Calculated properties

the gas-phase abstraction Sn(CH3)4 + CH3 → Sn(CH2)(CH3)3 + CH4; transition-state theory with Eckart tunneling on CCSD(T)//ωB97X-D3(BJ) (remark: this method's rates of abstraction were about tenfold off measurements; its basis overbinds saddles with such heavy atoms, so the barrier is probably too low); base-10 logarithm of the limiting high-pressure rate constant k_∞ in cm³ molecule⁻¹ s⁻¹ at 100 °C -18.4; base-10 logarithm of the limiting high-pressure rate constant k_∞ in cm³ molecule⁻¹ s⁻¹ at 200 °C -17.2; base-10 logarithm of the limiting high-pressure rate constant k_∞ in cm³ molecule⁻¹ s⁻¹ at 300 °C -16.3; base-10 logarithm of the limiting high-pressure rate constant k_∞ in cm³ molecule⁻¹ s⁻¹ at 400 °C -15.6
the gas-phase protolysis CrO2Cl2 + (CH3)2NNH2 → CrO2(CH3N(CH3)NH)Cl + HCl; transition-state theory with Eckart tunneling on PW6B95-D3(BJ)//ωB97X-D3(BJ) (remark: the same calculation in ωB97M-V missed its lab check on rates; part of the path wasn't followed, so the barrier may be higher); base-10 logarithm of the limiting high-pressure rate constant k_∞ in cm³ molecule⁻¹ s⁻¹ at 100 °C -19.2; base-10 logarithm of the limiting high-pressure rate constant k_∞ in cm³ molecule⁻¹ s⁻¹ at 200 °C -18.5; base-10 logarithm of the limiting high-pressure rate constant k_∞ in cm³ molecule⁻¹ s⁻¹ at 300 °C -18.0; base-10 logarithm of the limiting high-pressure rate constant k_∞ in cm³ molecule⁻¹ s⁻¹ at 400 °C -17.6
homogeneous gas-phase protolytic reaction between SnCl2 and HBr producing SnBrCl and HCl; transition-state theory with Eckart tunneling on ωB97M-V//ωB97X-D3(BJ) (remark: this method missed its lab check on rates; overstated, as the saddle lies below the reactants); base-10 logarithm of the limiting high-pressure rate constant k_∞ in cm³ molecule⁻¹ s⁻¹ at 100 °C -12.1; base-10 logarithm of the limiting high-pressure rate constant k_∞ in cm³ molecule⁻¹ s⁻¹ at 200 °C -12.3; base-10 logarithm of the limiting high-pressure rate constant k_∞ in cm³ molecule⁻¹ s⁻¹ at 300 °C -12.4; base-10 logarithm of the limiting high-pressure rate constant k_∞ in cm³ molecule⁻¹ s⁻¹ at 400 °C -12.4
the gas-phase protolysis Rh(cod)Cp + PH3 → Rh(PH2)(cod) + CpH, cod: 1,5-cyclooctadiene; transition-state theory with Eckart tunneling on ωB97M-V//ωB97X-D3(BJ) (remark: this method missed its lab check on rates); base-10 logarithm of the limiting high-pressure rate constant k_∞ in cm³ molecule⁻¹ s⁻¹ at 100 °C -32.4; base-10 logarithm of the limiting high-pressure rate constant k_∞ in cm³ molecule⁻¹ s⁻¹ at 200 °C -28.5; base-10 logarithm of the limiting high-pressure rate constant k_∞ in cm³ molecule⁻¹ s⁻¹ at 300 °C -25.9; base-10 logarithm of the limiting high-pressure rate constant k_∞ in cm³ molecule⁻¹ s⁻¹ at 400 °C -24.1
gas-phase addition MoO2(acac)2 + HI → MoO(acac)2(OH)I, acac: acetylacetonate; transition-state theory with Eckart tunneling on r²SCAN-D4//ωB97X-D3(BJ) (remark: not checked against measurements; may be far slower at low pressure); base-10 logarithm of the limiting high-pressure rate constant k_∞ in cm³ molecule⁻¹ s⁻¹ at 100 °C -19.4; base-10 logarithm of the limiting high-pressure rate constant k_∞ in cm³ molecule⁻¹ s⁻¹ at 200 °C -18.3; base-10 logarithm of the limiting high-pressure rate constant k_∞ in cm³ molecule⁻¹ s⁻¹ at 300 °C -17.6; base-10 logarithm of the limiting high-pressure rate constant k_∞ in cm³ molecule⁻¹ s⁻¹ at 400 °C -17.1
homogeneous gas-phase protolytic reaction between SiH2I2 and H2O2 producing SiHI2OOH and H2; transition-state theory with Eckart tunneling on ωB97M-V//ωB97X-D3(BJ) (remark: this method missed its lab check on rates); base-10 logarithm of the limiting high-pressure rate constant k_∞ in cm³ molecule⁻¹ s⁻¹ at 100 °C -32.8; base-10 logarithm of the limiting high-pressure rate constant k_∞ in cm³ molecule⁻¹ s⁻¹ at 200 °C -29.0; base-10 logarithm of the limiting high-pressure rate constant k_∞ in cm³ molecule⁻¹ s⁻¹ at 300 °C -26.4; base-10 logarithm of the limiting high-pressure rate constant k_∞ in cm³ molecule⁻¹ s⁻¹ at 400 °C -24.6
gas-phase silylation SiH(N(CH3)2)3 + Si2H6 → CH3N(CH3)SiH(SiH3)N(CH3)CH3 + SiH3N(CH3)2; transition-state theory with Eckart tunneling on ωB97M-V//ωB97X-D3(BJ) (remark: not checked against measurements); base-10 logarithm of the limiting high-pressure rate constant k_∞ in cm³ molecule⁻¹ s⁻¹ at 100 °C -39.7; base-10 logarithm of the limiting high-pressure rate constant k_∞ in cm³ molecule⁻¹ s⁻¹ at 200 °C -34.8; base-10 logarithm of the limiting high-pressure rate constant k_∞ in cm³ molecule⁻¹ s⁻¹ at 300 °C -31.5; base-10 logarithm of the limiting high-pressure rate constant k_∞ in cm³ molecule⁻¹ s⁻¹ at 400 °C -29.1
reaction of VCl4 with SiH2Cl2 to form V(SiHCl2)Cl3 and HCl in the gas phase; transition-state theory with Eckart tunneling on ωB97M-V//ωB97X-D3(BJ) (remark: not checked against measurements; spin-contaminated); base-10 logarithm of the limiting high-pressure rate constant k_∞ in cm³ molecule⁻¹ s⁻¹ at 100 °C -36.3; base-10 logarithm of the limiting high-pressure rate constant k_∞ in cm³ molecule⁻¹ s⁻¹ at 200 °C -31.6; base-10 logarithm of the limiting high-pressure rate constant k_∞ in cm³ molecule⁻¹ s⁻¹ at 300 °C -28.5; base-10 logarithm of the limiting high-pressure rate constant k_∞ in cm³ molecule⁻¹ s⁻¹ at 400 °C -26.3
homogeneous gas-phase protolytic reaction between TiBr2I2 and HI producing TiBrI3 and HBr; transition-state theory with Eckart tunneling on PBE0-D3(BJ)//ωB97X-D3(BJ) (remark: the same calculation in ωB97M-V missed its lab check on rates); base-10 logarithm of the limiting high-pressure rate constant k_∞ in cm³ molecule⁻¹ s⁻¹ at 100 °C -20.0; base-10 logarithm of the limiting high-pressure rate constant k_∞ in cm³ molecule⁻¹ s⁻¹ at 200 °C -18.5; base-10 logarithm of the limiting high-pressure rate constant k_∞ in cm³ molecule⁻¹ s⁻¹ at 300 °C -17.5; base-10 logarithm of the limiting high-pressure rate constant k_∞ in cm³ molecule⁻¹ s⁻¹ at 400 °C -16.7
gas-phase abstraction Nb(N(CH3)2)5 + H → Nb(CH3NCH2)(N(CH3)2)4 + H2; transition-state theory with Eckart tunneling on r²SCAN-D4//ωB97X-D3(BJ) (remark: not checked against measurements); base-10 logarithm of the limiting high-pressure rate constant k_∞ in cm³ molecule⁻¹ s⁻¹ at 100 °C -8.7; base-10 logarithm of the limiting high-pressure rate constant k_∞ in cm³ molecule⁻¹ s⁻¹ at 200 °C -8.8; base-10 logarithm of the limiting high-pressure rate constant k_∞ in cm³ molecule⁻¹ s⁻¹ at 300 °C -8.9; base-10 logarithm of the limiting high-pressure rate constant k_∞ in cm³ molecule⁻¹ s⁻¹ at 400 °C -9.0
the gas-phase protolysis MoBr4 + CH3OH → Mo(CH3O)Br3 + HBr; transition-state theory with Eckart tunneling on PBE0-D3(BJ)//ωB97X-D3(BJ) (remark: the same calculation in ωB97M-V missed its lab check on rates); base-10 logarithm of the limiting high-pressure rate constant k_∞ in cm³ molecule⁻¹ s⁻¹ at 100 °C -15.5; base-10 logarithm of the limiting high-pressure rate constant k_∞ in cm³ molecule⁻¹ s⁻¹ at 200 °C -15.1; base-10 logarithm of the limiting high-pressure rate constant k_∞ in cm³ molecule⁻¹ s⁻¹ at 300 °C -14.8; base-10 logarithm of the limiting high-pressure rate constant k_∞ in cm³ molecule⁻¹ s⁻¹ at 400 °C -14.6
gas-phase abstraction MoH2(EtCp)2 + H → MoH2(cyclo[C(CH2CH2)CHCHCHCH])(EtCp) + H2; transition-state theory with Eckart tunneling on ωB97M-V//ωB97X-D3(BJ) (remark: not checked against measurements); base-10 logarithm of the limiting high-pressure rate constant k_∞ in cm³ molecule⁻¹ s⁻¹ at 100 °C -15.9; base-10 logarithm of the limiting high-pressure rate constant k_∞ in cm³ molecule⁻¹ s⁻¹ at 200 °C -14.9; base-10 logarithm of the limiting high-pressure rate constant k_∞ in cm³ molecule⁻¹ s⁻¹ at 300 °C -14.2; base-10 logarithm of the limiting high-pressure rate constant k_∞ in cm³ molecule⁻¹ s⁻¹ at 400 °C -13.7
homogeneous gas-phase protolytic reaction between Ta(CH3)(OH)2Cl2 and H2O producing Ta(OH)3Cl2 and CH4; transition-state theory with Eckart tunneling on ωB97M-V//ωB97X-D3(BJ) (remark: this method missed its lab check on rates); base-10 logarithm of the limiting high-pressure rate constant k_∞ in cm³ molecule⁻¹ s⁻¹ at 100 °C -16.2; base-10 logarithm of the limiting high-pressure rate constant k_∞ in cm³ molecule⁻¹ s⁻¹ at 200 °C -15.7; base-10 logarithm of the limiting high-pressure rate constant k_∞ in cm³ molecule⁻¹ s⁻¹ at 300 °C -15.4; base-10 logarithm of the limiting high-pressure rate constant k_∞ in cm³ molecule⁻¹ s⁻¹ at 400 °C -15.1
gas-phase reaction of Ir(Me-amd)(CO)2 with Si2H6 by oxidative addition to form Ir(Me-amd)(SiH3)2(CO)2, Me-amd: N,N'-dimethylacetamidinate; transition-state theory with Eckart tunneling on PBE0-D3(BJ)//ωB97X-D3(BJ) (remark: the same calculation in ωB97M-V missed its lab check on rates; may be far slower at low pressure); base-10 logarithm of the limiting high-pressure rate constant k_∞ in cm³ molecule⁻¹ s⁻¹ at 100 °C -20.3; base-10 logarithm of the limiting high-pressure rate constant k_∞ in cm³ molecule⁻¹ s⁻¹ at 200 °C -19.2; base-10 logarithm of the limiting high-pressure rate constant k_∞ in cm³ molecule⁻¹ s⁻¹ at 300 °C -18.5; base-10 logarithm of the limiting high-pressure rate constant k_∞ in cm³ molecule⁻¹ s⁻¹ at 400 °C -18.0
the gas-phase protolysis Ni(CH2CHCH2)Cp + CH3C(O)OH → Ni(CH3C(O)O)Cp + CH3CHCH2; transition-state theory with Eckart tunneling on PBE0-D3(BJ)//ωB97X-D3(BJ) (remark: the same calculation in ωB97M-V missed its lab check on rates; needs a change of spin, so may be far slower; another path, which needs no crossing of spins, may set the rate); log₁₀ k_∞ at 100 °C (triplet PES, k_∞ in cm³ molec⁻¹ s⁻¹) -17.0; log₁₀ k_∞ at 200 °C (triplet PES, k_∞ in cm³ molec⁻¹ s⁻¹) -16.4; log₁₀ k_∞ at 300 °C (triplet PES, k_∞ in cm³ molec⁻¹ s⁻¹) -15.9; log₁₀ k_∞ at 400 °C (triplet PES, k_∞ in cm³ molec⁻¹ s⁻¹) -15.6
oxygen atom transfer between Pt(PF3)3 and N2O to give PtO(PF3)3 and N2 in the gas phase; transition-state theory with Eckart tunneling on PW6B95-D3(BJ)//ωB97X-D3(BJ) (remark: the same calculation in ωB97M-V missed its lab check on rates; needs a change of spin, so may be far slower; a path in another spin may be far faster; strong spin-orbit coupling is left out; a far lower saddle may exist); log₁₀ k_∞ at 100 °C (triplet PES, k_∞ in cm³ molec⁻¹ s⁻¹) -50.5; log₁₀ k_∞ at 200 °C (triplet PES, k_∞ in cm³ molec⁻¹ s⁻¹) -42.5; log₁₀ k_∞ at 300 °C (triplet PES, k_∞ in cm³ molec⁻¹ s⁻¹) -37.3; log₁₀ k_∞ at 400 °C (triplet PES, k_∞ in cm³ molec⁻¹ s⁻¹) -33.6
the gas-phase protolysis MoF5 + (CH3)2NNH2 → Mo(CH3N(CH3)NH)F4 + HF; transition-state theory with Eckart tunneling on r²SCAN-D4//ωB97X-D3(BJ) (remark: the same calculation in ωB97M-V missed its lab check on rates; overstated, as the saddle lies below the reactants); base-10 logarithm of the limiting high-pressure rate constant k_∞ in cm³ molecule⁻¹ s⁻¹ at 100 °C -9.5; base-10 logarithm of the limiting high-pressure rate constant k_∞ in cm³ molecule⁻¹ s⁻¹ at 200 °C -9.4; base-10 logarithm of the limiting high-pressure rate constant k_∞ in cm³ molecule⁻¹ s⁻¹ at 300 °C -9.7; base-10 logarithm of the limiting high-pressure rate constant k_∞ in cm³ molecule⁻¹ s⁻¹ at 400 °C -10.3
the gas-phase protolysis NbHCl4 + H2 → NbH2Cl3 + HCl; transition-state theory with Eckart tunneling on ωB97M-V//ωB97X-D3(BJ) (remark: this method missed its lab check on rates); base-10 logarithm of the limiting high-pressure rate constant k_∞ in cm³ molecule⁻¹ s⁻¹ at 100 °C -29.4; base-10 logarithm of the limiting high-pressure rate constant k_∞ in cm³ molecule⁻¹ s⁻¹ at 200 °C -25.7; base-10 logarithm of the limiting high-pressure rate constant k_∞ in cm³ molecule⁻¹ s⁻¹ at 300 °C -23.2; base-10 logarithm of the limiting high-pressure rate constant k_∞ in cm³ molecule⁻¹ s⁻¹ at 400 °C -21.5
homogeneous gas-phase protolytic reaction between WF3I3 and HI producing WF2I4 and HF; transition-state theory with Eckart tunneling on PW6B95-D3(BJ)//ωB97X-D3(BJ) (remark: the same calculation in ωB97M-V missed its lab check on rates); base-10 logarithm of the limiting high-pressure rate constant k_∞ in cm³ molecule⁻¹ s⁻¹ at 100 °C -24.3; base-10 logarithm of the limiting high-pressure rate constant k_∞ in cm³ molecule⁻¹ s⁻¹ at 200 °C -22.2; base-10 logarithm of the limiting high-pressure rate constant k_∞ in cm³ molecule⁻¹ s⁻¹ at 300 °C -20.8; base-10 logarithm of the limiting high-pressure rate constant k_∞ in cm³ molecule⁻¹ s⁻¹ at 400 °C -19.8
homogeneous gas-phase protolytic reaction between Al(CH3)2Cl and H2O2 producing Al(CH3)(OOH)Cl and CH4; transition-state theory with Eckart tunneling on CCSD(T)//ωB97X-D3(BJ) (remark: the same calculation in ωB97M-V missed its lab check on rates); base-10 logarithm of the limiting high-pressure rate constant k_∞ in cm³ molecule⁻¹ s⁻¹ at 100 °C -14.7; base-10 logarithm of the limiting high-pressure rate constant k_∞ in cm³ molecule⁻¹ s⁻¹ at 200 °C -14.6; base-10 logarithm of the limiting high-pressure rate constant k_∞ in cm³ molecule⁻¹ s⁻¹ at 300 °C -14.5; base-10 logarithm of the limiting high-pressure rate constant k_∞ in cm³ molecule⁻¹ s⁻¹ at 400 °C -14.4
gas-phase abstraction pathway from Ga(C2H5)3 + CH3 to Ga(C2H4)(C2H5)2 + CH4; transition-state theory with Eckart tunneling on r²SCAN-D4//ωB97X-D3(BJ); base-10 logarithm of the limiting high-pressure rate constant k_∞ in cm³ molecule⁻¹ s⁻¹ at 100 °C -16.8; base-10 logarithm of the limiting high-pressure rate constant k_∞ in cm³ molecule⁻¹ s⁻¹ at 200 °C -16.1; base-10 logarithm of the limiting high-pressure rate constant k_∞ in cm³ molecule⁻¹ s⁻¹ at 300 °C -15.6; base-10 logarithm of the limiting high-pressure rate constant k_∞ in cm³ molecule⁻¹ s⁻¹ at 400 °C -15.1
homogeneous gas-phase protolytic reaction between BCl2I and HI producing BClI2 and HCl; transition-state theory with Eckart tunneling on CCSD(T)//ωB97X-D3(BJ) (remark: the same calculation in ωB97M-V missed its lab check on rates; its basis overbinds saddles with such heavy atoms, so the barrier is probably too low); base-10 logarithm of the limiting high-pressure rate constant k_∞ in cm³ molecule⁻¹ s⁻¹ at 100 °C -27.4; base-10 logarithm of the limiting high-pressure rate constant k_∞ in cm³ molecule⁻¹ s⁻¹ at 200 °C -24.4; base-10 logarithm of the limiting high-pressure rate constant k_∞ in cm³ molecule⁻¹ s⁻¹ at 300 °C -22.4; base-10 logarithm of the limiting high-pressure rate constant k_∞ in cm³ molecule⁻¹ s⁻¹ at 400 °C -20.9
bimolecular oxidative-addition reaction between IrCl(CO)3(g) and CH3OH(g) producing IrH(CH3O)Cl(CO)3(g); transition-state theory with Eckart tunneling on CCSD(T)//ωB97X-D3(BJ) (remark: the same calculation in ωB97M-V missed its lab check on rates; may be far slower at low pressure; its basis overbinds saddles with such heavy atoms, so the barrier is probably too low); base-10 logarithm of the limiting high-pressure rate constant k_∞ in cm³ molecule⁻¹ s⁻¹ at 100 °C -36.4; base-10 logarithm of the limiting high-pressure rate constant k_∞ in cm³ molecule⁻¹ s⁻¹ at 200 °C -31.8; base-10 logarithm of the limiting high-pressure rate constant k_∞ in cm³ molecule⁻¹ s⁻¹ at 300 °C -28.7; base-10 logarithm of the limiting high-pressure rate constant k_∞ in cm³ molecule⁻¹ s⁻¹ at 400 °C -26.4
homogeneous gas-phase protolytic reaction between Ga(CH3)(NH2)2 and NH3 producing Ga(NH2)3 and CH4; transition-state theory with Eckart tunneling on PW6B95-D3(BJ)//ωB97X-D3(BJ) (remark: the same calculation in ωB97M-V missed its lab check on rates); base-10 logarithm of the limiting high-pressure rate constant k_∞ in cm³ molecule⁻¹ s⁻¹ at 100 °C -28.6; base-10 logarithm of the limiting high-pressure rate constant k_∞ in cm³ molecule⁻¹ s⁻¹ at 200 °C -25.6; base-10 logarithm of the limiting high-pressure rate constant k_∞ in cm³ molecule⁻¹ s⁻¹ at 300 °C -23.5; base-10 logarithm of the limiting high-pressure rate constant k_∞ in cm³ molecule⁻¹ s⁻¹ at 400 °C -21.9
protonolysis reaction ReCl5 + CH3CH(CH3)OH → Re(CH3CH(CH3)O)Cl4 + HCl in the gas phase; transition-state theory with Eckart tunneling on ωB97M-V//ωB97X-D3(BJ) (remark: this method missed its lab check on rates; strong spin-orbit coupling is left out); base-10 logarithm of the limiting high-pressure rate constant k_∞ in cm³ molecule⁻¹ s⁻¹ at 100 °C -14.5; base-10 logarithm of the limiting high-pressure rate constant k_∞ in cm³ molecule⁻¹ s⁻¹ at 200 °C -14.6; base-10 logarithm of the limiting high-pressure rate constant k_∞ in cm³ molecule⁻¹ s⁻¹ at 300 °C -14.7; base-10 logarithm of the limiting high-pressure rate constant k_∞ in cm³ molecule⁻¹ s⁻¹ at 400 °C -14.7
the gas-phase ligand exchange SiH(CH3)2(N(CH3)2) + BH3 → SiH2(CH3)(N(CH3)2) + BH2CH3; transition-state theory with Eckart tunneling on ωB97M-V//ωB97X-D3(BJ) (remark: not checked against measurements; the pair may be trapped as a complex); base-10 logarithm of the limiting high-pressure rate constant k_∞ in cm³ molecule⁻¹ s⁻¹ at 100 °C -19.6; base-10 logarithm of the limiting high-pressure rate constant k_∞ in cm³ molecule⁻¹ s⁻¹ at 200 °C -18.5; base-10 logarithm of the limiting high-pressure rate constant k_∞ in cm³ molecule⁻¹ s⁻¹ at 300 °C -17.7; base-10 logarithm of the limiting high-pressure rate constant k_∞ in cm³ molecule⁻¹ s⁻¹ at 400 °C -17.2
the gas-phase silylation Sc(Me-amd)Cp2 + SiH4 → Sc(Me-amd)(SiH3)Cp + CpH, Me-amd: N,N'-dimethylacetamidinate; transition-state theory with Eckart tunneling on ωB97M-V//ωB97X-D3(BJ) (remark: not checked against measurements); base-10 logarithm of the limiting high-pressure rate constant k_∞ in cm³ molecule⁻¹ s⁻¹ at 100 °C -41.0; base-10 logarithm of the limiting high-pressure rate constant k_∞ in cm³ molecule⁻¹ s⁻¹ at 200 °C -35.3; base-10 logarithm of the limiting high-pressure rate constant k_∞ in cm³ molecule⁻¹ s⁻¹ at 300 °C -31.5; base-10 logarithm of the limiting high-pressure rate constant k_∞ in cm³ molecule⁻¹ s⁻¹ at 400 °C -28.8
gas-phase silylation Ni(acac)2 + SiH2Cl2 → Ni(SiHCl2)(acac) + Hacac, with Hacac as the enol form of acetylacetone, Hacac: acetylacetone (enol), acac: acetylacetonate; transition-state theory with Eckart tunneling on ωB97M-V//ωB97X-D3(BJ) (remark: not checked against measurements; a ground state's spin is unsure; needs a change of spin, so may be far slower); log₁₀ k_∞ at 100 °C (triplet PES, k_∞ in cm³ molec⁻¹ s⁻¹) -33.1; log₁₀ k_∞ at 200 °C (triplet PES, k_∞ in cm³ molec⁻¹ s⁻¹) -29.4; log₁₀ k_∞ at 300 °C (triplet PES, k_∞ in cm³ molec⁻¹ s⁻¹) -26.9; log₁₀ k_∞ at 400 °C (triplet PES, k_∞ in cm³ molec⁻¹ s⁻¹) -25.1
the gas-phase protolysis ReCl5 + (CH3)3CNH2 → Re((CH3)3CNH)Cl4 + HCl; transition-state theory with Eckart tunneling on r²SCAN-D4//ωB97X-D3(BJ) (ωB97X-V for some structures) (remark: the same calculation in ωB97M-V missed its lab check on rates; strong spin-orbit coupling is left out); base-10 logarithm of the limiting high-pressure rate constant k_∞ in cm³ molecule⁻¹ s⁻¹ at 100 °C -14.1; base-10 logarithm of the limiting high-pressure rate constant k_∞ in cm³ molecule⁻¹ s⁻¹ at 200 °C -14.3; base-10 logarithm of the limiting high-pressure rate constant k_∞ in cm³ molecule⁻¹ s⁻¹ at 300 °C -14.4; base-10 logarithm of the limiting high-pressure rate constant k_∞ in cm³ molecule⁻¹ s⁻¹ at 400 °C -14.5
the gas-phase oxidative addition RhCl(CO) + H2S → RhH(SH)Cl(CO); transition-state theory with Eckart tunneling on CCSD(T)//ωB97X-D3(BJ) (remark: the same calculation in ωB97M-V missed its lab check on rates; in ωB97M-V at 300 °C it's limited by collisions, so only an upper bound; needs a change of spin, so may be far slower; another path, which needs no crossing of spins, may set the rate; overstated, as the saddle lies below the reactants; may be far slower at low pressure; its basis overbinds saddles with such heavy atoms, so the barrier is probably too low); common logarithm of the limiting high-pressure second-order rate constant in cm³/(molecule·s) at 100 °C via the singlet pathway -9.4; common logarithm of the limiting high-pressure second-order rate constant in cm³/(molecule·s) at 200 °C via the singlet pathway -9.3; common logarithm of the limiting high-pressure second-order rate constant in cm³/(molecule·s) at 300 °C via the singlet pathway -9.3; common logarithm of the limiting high-pressure second-order rate constant in cm³/(molecule·s) at 400 °C via the singlet pathway -9.3
gas-phase oxygen transfer Rh(Me-amd)(CO)2 + N2O → RhO(Me-amd)(CO)2 + N2, Me-amd: N,N'-dimethylacetamidinate; transition-state theory with Eckart tunneling on ωB97M-V//ωB97X-D3(BJ) (remark: this method missed its lab check on rates; part of the path wasn't followed, so the barrier may be higher; a far lower saddle may exist); base-10 logarithm of the limiting high-pressure rate constant k_∞ in cm³ molecule⁻¹ s⁻¹ at 100 °C -37.7; base-10 logarithm of the limiting high-pressure rate constant k_∞ in cm³ molecule⁻¹ s⁻¹ at 200 °C -32.5; base-10 logarithm of the limiting high-pressure rate constant k_∞ in cm³ molecule⁻¹ s⁻¹ at 300 °C -29.0; base-10 logarithm of the limiting high-pressure rate constant k_∞ in cm³ molecule⁻¹ s⁻¹ at 400 °C -26.6
gas-phase ligand exchange between TaHI4 and SiH4 to form TaH2I3 and SiH3I; transition-state theory with Eckart tunneling on PBE0-D3(BJ)//ωB97X-D3(BJ) (remark: not checked against measurements); base-10 logarithm of the limiting high-pressure rate constant k_∞ in cm³ molecule⁻¹ s⁻¹ at 100 °C -23.8; base-10 logarithm of the limiting high-pressure rate constant k_∞ in cm³ molecule⁻¹ s⁻¹ at 200 °C -21.6; base-10 logarithm of the limiting high-pressure rate constant k_∞ in cm³ molecule⁻¹ s⁻¹ at 300 °C -20.1; base-10 logarithm of the limiting high-pressure rate constant k_∞ in cm³ molecule⁻¹ s⁻¹ at 400 °C -19.1